LDA predicts that bilayer WGe2N4 with parallel layers, slid halfway from AbBcBbA BcCaCcB toward AbBcBbA CaAbAaC stacking (atomic planes listed from the bottom, A/B/C for anions and a/b/c for cations) (remark: not checked against measurements) has an energy relative to AbBcBbA BcCaCcB stacking of 14.29 meV per unit cell and an interlayer spacing between the facing atomic planes of 2.971 Å.
optB86b-vdW predicts that a bilayer of WSiGeN4 (N-Ge-N-W-N-Si-N from the bottom) on WSi2N4 midway between AbBcBbA BcCaCcB and AbBcBbA CaAbAaC stacking (stacking listed bottom to top, anions in uppercase, layers strained to a common in-plane lattice constant) (remark: not checked against measurements) has an energy relative to AbBcBbA BcCaCcB stacking of 14.81 meV per unit cell, an interlayer spacing between the facing atomic planes of 3.022 Å and an electrostatic potential step (vacuum above minus below) of 547.4 mV.